Computed values

Cl-terminated Si(110), reaction GeCl2(g) + Cl* → GeCl3* (insertion in a surface bond) at a surface Si atom, surface cell area 1.25 nm²; transition-state theory on HSE06-D3(BJ)//r2SCAN+rVV10 with a CCSD(T) cluster correction (remark: not checked against measurements; includes the strain of a crowded layer); log10 of the reaction rate per free site in s⁻¹ from the gas at 1 Torr and 400 °C -12.9; log10 of the reaction rate per free site in s⁻¹ from the gas at 1 Torr and 600 °C -9.7; log10 of the reaction rate per free site in s⁻¹ from the gas at 1 Torr and 800 °C -7.6; log10 of the reaction rate per free site in s⁻¹ from the gas at 1 Torr and 1000 °C -6.1; log10 of the rate constant in s⁻¹ from the adsorbed state at 400 °C -4.8; log10 of the rate constant in s⁻¹ from the adsorbed state at 600 °C -1.0
the asymmetric 56.4° tilt grain boundary about [111], (-5 9 -4)/(-18 7 11) in fcc Rh; PBEsol + Landauer transport (remark: the same calculation in r2SCAN missed its lab check; may depend on the cell's size; a form of nearly equal energy has another resistance; may not be converged); ASR (area-specific resistance) 0.422 fΩ m²; mean electron reflection probability for incidence from the (-5 9 -4) grain 49.1 %; mean electron reflection probability for incidence from the (-18 7 11) grain 49.5 %; ballistic Landauer conductance per unit area 1.168 ×10¹⁵ S/m²
Si–Ge scission by HF<sub>2</sub>⁻(aq) in SiGe underneath its native oxide (cluster model: Si(OSiH<sub>3</sub>)<sub>3</sub>-GeH<sub>3</sub>), 3 extra explicit H2O, [etchant] = 1 M, associative pathway; r2SCAN-D4/SMD//B3LYP-D4 (remark: this method missed its lab check; the change with temperature is unreliable; B3LYP-D4 and ωB97M-V disagree, so the saddle may be misplaced; ωB97M-V's barriers for Ge and SiGe are far above those from measured etch rates); lg(k/s⁻¹) per bond from Eyring theory at 80 °C and c(etchant) = 1 mol/L 2.9
quartz (SiO<sub>2</sub>) (No. 154), Cu-on-Si substitution, charge +1, spin 2, about C2 symmetry, nucleus: Si with 4 O at 1.59 to 1.69 Å, 3.36 Å from the atom with the most spin, mean of 2 alike; DD-PBE0 on HSE06 geometries (remark: a lower, rearranged state exists; the isotropic part lacks core polarization); Fermi-contact hyperfine coupling a for silicon-29 8.64 MHz; anisotropic ²⁹Si hyperfine constant b (A∥ = a + 2b) -0.33 MHz
interstitial H in amorphous In-Ga-Zn oxide (In:Ga:Zn = 10:1:1), mean over sites; HSE06 (relaxed in HSE06) (remark: a learned potential made the glass; not checked against measurements; some of its traps are shallow in r2SCAN, and may ionise in a larger cell); E<sub>rel</sub> of OH next to two trapped electrons (charge -1, hydride taken as zero) -0.39 eV
clean Ir(111), Cl atom (bonded to 3 Ir of the surface; one of 2 alike) of reacted Cl2 (split into 2 × Cl (on Ir)), surface concentration Γ = 0.98 nm⁻²; PBEsol ΔSCF on r2SCAN+rVV10 geometries (remark: other products may be lower); binding energy of the Cl 2p3/2 photoemission line (zero at the Fermi level, calibrated using one measured line) 198.92 eV
an isolated pair of neutral Tc and Cs atoms, lowest electronic state found, head-on collision, by centre-of-mass energy; scalar-relativistic MP2 (remark: not checked against measurements); distance of closest approach r<sub>0</sub> at E = 1 eV 2.234 angstrom; distance of closest approach r<sub>0</sub> at E = 3 eV 1.995 angstrom; distance of closest approach r<sub>0</sub> at E = 10 eV 1.757 angstrom; distance of closest approach r<sub>0</sub> at E = 30 eV 1.525 angstrom; distance of closest approach r<sub>0</sub> at E = 100 eV 1.240 angstrom; distance of closest approach r<sub>0</sub> at E = 300 eV 0.979 angstrom
lithium interstitial in amorphous SiOCN with 11% hydrogen, charge state q = +1, electron chemical potential at midgap, average over the cells' most stable sites; DD-PBE0 on r2SCAN geometries (remark: not checked against measurements; the glass is a bond-switching model); insertion energy relative to an isolated Li atom -3.10 eV
interstitial H near the interfaces of the Hf<sub>0.5</sub>Zr<sub>0.5</sub>O<sub>2</sub>/SiO<sub>2</sub> stack on Si(001), 1.5 Å into the amorphous Hf0.5Zr0.5O2 from interface 3, the second interface of SiO2 with Hf0.5Zr0.5O2, bonded to 1 O at charge +1, bonded to 1 Hf at charge -1; HISS (remark: one site in one model; one charge is only metastable; the same calculation in HSE06 missed its lab check); ε(+1/0) − E<sub>VBM</sub>, Si 2.42 eV; ε(0/-1) − E<sub>VBM</sub>, Si -0.39 eV
oxidative attack by peroxyacetic acid on the Ge–H bond of Ge(OH)<sub>3</sub>-H in aqueous medium, alternative to the lowest reaction path found, via single-step oxidation, 3 extra explicit waters, c(etchant) = 1 mol/L; PBE0-D3(BJ)/SMD//B3LYP-D4 (remark: this method missed its lab check; ωB97M-V's barriers for Ge and SiGe are far above those from measured etch rates); Gibbs free energy barrier at 25 °C (largest rise from the reactants or any preceding minimum) 108.3 kJ mol⁻¹
Ga-Zn-O in the amorphous phase (Ga:Zn at. ratio 5:1), O atom (bonded to 2 Ga and 1 Zn; 3.50 Å from the defect) at interstitial H (charge +1; as a hydroxyl; nearest metals Ga at 2.5 Å, Zn at 2.6 Å, Ga at 2.8 Å, Ga at 3.4 Å and Zn at 3.5 Å); LAK on r2SCAN geometries (remark: such values missed their lab check; a learned potential made the glass; includes a lasting rearrangement of the glass); electric quadrupole coupling constant C_Q of the O-17 nucleus -4.63 MHz
Cl⁺ fragment ion production via e⁻ + MoO<sub>2</sub>ClI → MoO<sub>2</sub>I + Cl⁺ + 2e⁻ in the gas phase; PBE0-D3(BJ)//ωB97X-D3(BJ) (remark: not checked against measurements); thermochemical threshold E<sub>th</sub>(0 K) 17.20 eV
gas-phase reaction ZnCl(OiPr) → ZnCl(OH) + propene; CCSD(T)//PBE0-D3(BJ) (remark: not checked against measurements); enthalpy of activation at 298 K (one step) 252.9 kJ mol⁻¹
anatase-phase TiO<sub>2</sub> with 2 Nd substituted for Ti and 1 O atom removed in a cell of 8 formula units, relaxed to zero stress, lowest-energy configuration sampled, SG P1; r2SCAN+rVV10 (remark: not checked against measurements; the anatase cell is probably only metastable; the anatase cell is partly reconstructed); shortest cell length 3.717 angstrom; intermediate unit-cell length 3.945 angstrom; length of the longest cell axis 10.781 angstrom; unit-cell volume per formula unit (V/Z) 38.89 Å3; maximum atomic displacement from ideal positions 1.41 angstrom
melt-quenched amorphous InGaZnO<sub>4</sub> (quench rate 270 K/ps), In atom (with a share of the trapped electrons; neighbours O at 2.12, 2.14 and 2.18 Å; nearest metal In at 2.90 Å; 3.11 Å from the defect) at interstitial H (charge -1; as a hydroxyl; nearest metals Ga at 2.5 Å, Ga at 2.6 Å, Zn at 2.6 Å, In at 2.7 Å and Ga at 2.8 Å); HSE06 on r2SCAN geometries (remark: such values missed their lab check, which had only other elements; a learned potential made the glass; it may ionize in a larger cell; metals trap two of the electrons, and in HSE06 such forms are almost never as stable as charge +1; includes a lasting rearrangement of the glass); ¹¹⁵In NMR quadrupolar coupling parameter C_Q -293 MHz; electric field gradient asymmetry parameter 0.16
MoCl<sub>5</sub>* → MoCl<sub>4</sub>* + Cl* on Mo(110) already carrying 3.6 × 10¹⁴ C<sub>2</sub>H<sub>5</sub>/cm², 1.12 nm² surface supercell; RPBE//rev-vdW-DF2 (remark: only an estimate, as no saddle converged; further bonds break past the saddle); E<sub>a</sub>,app (from the gas-phase reactant) -2.76 eV
SrPdTl2 (Cmcm), r2SCAN structure, axes a < c < b; LAK + Boltzmann transport with a constant mean free path (remark: the same calculation in r2SCAN missed its lab check); n<sub>H</sub>(295 K) from the magnitude of the mean Hall coefficient 4.10 ×10²² cm⁻³; ratio of Hall mobility to mean free path (in nm) at 295 K 0.962 cm2/V·s
clean W(110), reaction HfCp(NMe2)3 → C11H22HfN3* + H* (by C-H scission; HfCp(NMe2)3 = (cyclopentadienyl)tris(dimethylamido)hafnium) at a full inhibitor layer of thiophene (bound by thiophene → C4H4S*; 2.7 per nm²), 1.48 nm² surface unit cell; r2SCAN+rVV10; transition-state C–H distance (reacting atoms) 1.79 angstrom; transition-state H–W distance (reacting atoms) 2.11 angstrom; transition-state C–W distance (reacting atoms) 3.66 angstrom
Si substituting for Ni at the coincidence interface of Si-terminated NiSi2(111) with Ta-terminated WC-type TaN(0001), Γ = 1/0.88 nm⁻² (antisite atoms), 7:12 surface-cell registry, azimuthal rotation 10.9°, TaN strained -1% and -1%; RPBE (remark: the same calculation in r2SCAN missed its lab check; an idealized interface, with no sites tried inside the TaN; the conductor would break within itself first); change in work of separation per antisite atom from the Rice–Wang model, antisite on the TaN fracture surface, negative for embrittlement 0.02 eV
Ga-Zn-O in the amorphous phase (Ga:Zn at. ratio 1:5), O atom (bonded to 2 Ga and 1 Zn; 3.82 Å from the defect) at an O vacancy (charge 0; the missing O was bonded to 4 Zn; nearest metals Zn at 1.5 Å, Zn at 1.6 Å, Zn at 2.3 Å, Zn at 2.4 Å and Zn at 3.6 Å); HSE06 on r2SCAN geometries (remark: such values missed their lab check; a learned potential made the glass); electric quadrupole coupling constant C_Q of the O-17 nucleus 5.46 MHz
gas-phase dissociative electron attachment e⁻ + Ta(O)Me → TaMe + O⁻; B2GP-PLYP-D3(BJ)//ωB97X-D3(BJ) (remark: not checked against measurements); thermochemical threshold E<sub>th</sub>(0 K) 6.75 eV
dissociation of adsorbed SiCl<sub>2</sub>OC(CH<sub>3</sub>)(CHC(CH<sub>3</sub>)(O)) into adsorbed acetylacetonate (acac) and adsorbed SiCl<sub>2</sub> on the Co/Si-terminated (100) surface of CoSi, acac: acetylacetonate; rev-vdW-DF2 (remark: this method missed its lab check); E<sub>a</sub> from the adsorbed reactant 0.65 eV
o-HfO<sub>2</sub> (Pca21) with 12.5 cation % Al filled layer by layer into adjacent cation planes stacked along [001] and compensating vacancies at 3.12% of the O positions, mechanically free Hf<sub>28</sub>Al<sub>4</sub>O<sub>62</sub> cell, single-domain switching, spacer layers turning polar and polar layers nonpolar; r2SCAN+rVV10; average relative displacement of anions and cations on polarization reversal 0.399 angstrom; effective charge per anion over the polarization reversal path -1.91 e
wurtzite ZnO with Mg on 33.3% of the cation sites, (0001) film at +3% biaxial strain, one quasi-random Zn32Mg16O48 cell; r2SCAN+rVV10; density 4.711 g/cm^3; effective polar phonon frequency (⊥ c) 423 cm^-1; effective polar phonon frequency (∥ c) 359 cm^-1